Calculated properties

formula & system & functional & remark & film energy relative to the polar orthorhombic phase (Pca2_1) film [meV per formula unit] \\
\hline
charge-compensated Zn-doped tetragonal ZrO$_{2}$ (P42/nmc) with Zn on 3.12% of cation sites and vacancies on 1.56% of O sites & Zr$_{31}$ZnO$_{63}$ SQS supercell, one configuration, matched to the polar phase's (001) plane at -2% biaxial strain, own lowest-energy orientation & HSE06 on r²SCAN+rVV10 geometries & the same calculation in r2SCAN+rVV10 missed its lab check & 10.9 \\
tetragonal (P42/nmc) HfO2 with Gd on 12.5% of the cation sites and compensating vacancies on 3.12% of the O sites & clamped to the polar phase's (001) plane at +2% biaxial strain, in its own lowest orientation, one quasi-random Hf28Gd4O62 cell & HSE06 on r²SCAN+rVV10 geometries & the same calculation in r2SCAN+rVV10 missed its lab check; the tetragonal cell is distorted, and is tetragonal only on average & -4.8 \\
barium-doped Hf$_{0.5}$Zr$_{0.5}$O$_{2}$, antipolar orthorhombic phase (Pbca), 3.12% of cation sites doped, 1.56% of oxygen sites vacant as compensation & Zr$_{16}$Hf$_{15}$BaO$_{63}$ SQS supercell, one configuration, matched to the polar phase's (111) plane at 0% biaxial strain, own lowest-energy orientation & LDA & not checked against measurements & -14.6 \\
ZrO$_{2}$, tetragonal, S.G. P42/nmc, 12.5% of cation sites occupied by Ce & Zr$_{28}$Ce$_{4}$O$_{64}$ SQS supercell, one configuration, matched to the polar phase's (001) plane at +2% biaxial strain, own lowest-energy orientation & HSE06 on r²SCAN+rVV10 geometries & the same calculation in r2SCAN+rVV10 missed its lab check; the tetragonal cell is distorted, and is tetragonal only on average & -32.8 \\
polar Pca2₁ Hf$_{0.5}$Zr$_{0.5}$O$_{2}$ containing Ca on 6.25% of cation sites together with compensating O-site vacancies on 3.12% of O sites & Hf$_{15}$Zr$_{15}$Ca$_{2}$O$_{62}$ SQS supercell, one configuration, matched to the polar phase's (111) plane at +2% biaxial strain, own lowest-energy orientation & LDA & not checked against measurements & 0.0 \\
non-polar orthorhombic (Pbcn) HfO2 with Al on 6.25% of the cation sites and Ta on 6.25% of the cation sites & clamped to the polar phase's (001) plane at -2% biaxial strain, in its own lowest orientation, one quasi-random Hf28Al2Ta2O64 cell & r2SCAN & not checked against measurements & -48.2 \\
polar orthorhombic (Pca21) Hf0.5Zr0.5O2 & clamped to the polar phase's (101) plane at -3% biaxial strain, in its own lowest orientation, one quasi-random Hf16Zr16O64 cell & r²SCAN+rVV10 & not checked against measurements & 0.0 \\
charge-compensated Y-doped tetragonal HfO$_{2}$ (P42/nmc) with Y on 6.25% of cation sites and vacancies on 1.56% of O sites & Hf$_{30}$Y$_{2}$O$_{63}$ SQS supercell, one configuration, matched to the polar phase's (111) plane at -1% biaxial strain, own lowest-energy orientation & LDA & the same calculation in r2SCAN+rVV10 missed its lab check; the tetragonal cell is distorted, and is tetragonal only on average & 22.5 \\